DFT results

Calculations on orthorhombic CoNiB (110) (space group Fmmm) (3.6 Å thick layer) with PBEsol yield a magnetic moment of 0.4 μB per atom. With PBE, we obtain for tetragonal Y4P2Se2S (space group P-42m) a transverse wave speed cT in a polycrystalline solid of 1.444 km/s and an elastic Debye temperature θD of 155.0 K. Calculations on the (10-10) surface of ScHf2C3 (space group P-3m1) (11.3 Å film) with PBEsol yield a calculated energy band gap of 0.0 eV. With PBEsol, we obtain for monoclinic HfTiGe2Si2 (100) (space group C2) (8.7 Å thick layer) a DOS near EF (about ±0.2 eV) of 0.482 states/eV per atom. Calculations on the point defect V(Sn)^0 in monoclinic SnMgO2 (space group P21/m) (32-atom host supercell, chemical potentials taken from the elemental phases) with PBEsol yield a formation energy of 3.6 eV. With PBE+U, we obtain for cubic BaSrZrTiO6 (space group F-43m) a CBM effective mass of 0.65 m₀. Calculations on rhombohedral NiFe (11-20) (space group R-3m) (6.3 Å thick layer) with r²SCAN (remark: doubtful: it includes the strain energy of another functional's geometry) yield a γ_surf of 2.3 J/m^2. Calculations on the point defect Co(i)^0 in fcc cobalt (27-atom host supercell, chemical potentials taken from the elemental phases) with PET-OMat-S (machine-learned potential) yield a formation energy of 4.6 eV. With WC, we obtain for C54 titanium disilicide (100) (space group Fddd) (4.8 Å thick layer) (remark: doubtful: it includes the strain energy of another functional's geometry) a γ_surf of 2.3 J/m^2. Calculations on cubic tellurium (111) (space group Pm-3m) (3.6 Å thick layer) with r²SCAN (remark: doubtful: it includes the strain energy of another functional's geometry) yield a γ_surf of 0.5 J/m^2. Calculations on monoclinic Ag4GeCS6 (space group Cm) with PBE yield a modulus of rigidity (Hill average) of 7.27 GPa, a VRH-averaged elastic modulus E of 19.29 GPa, a highest Γ-point phonon frequency of the simulation cell of 923.9 cm⁻¹, a VRH Poisson's ratio of 0.328, a longitudinal wave velocity of the polycrystalline aggregate of 2.648 km/s and a transverse wave speed cT in a polycrystalline solid of 1.341 km/s. With PBE, we obtain for CrB-type nickel monoboride (100) (5.8 Å thick layer) an E_vac − EF of 5.1 eV.